Calculated properties

formula, space group, system, functional, theoretical band gap [eV]
ThAu₂Si₂(100) surface, I4/mmm, 4.3 Å film, MS0, 0.00
ScTiAg4, P4/mmm, -, HSE06, 0.00
Y₆Rh₅Cu(010) surface, Cmmm, 14.3 Å film, HSE06, 0.00
As₄S₃Te₃, Cm, "sheet, 1 layer", rev-vdW-DF2, 0.95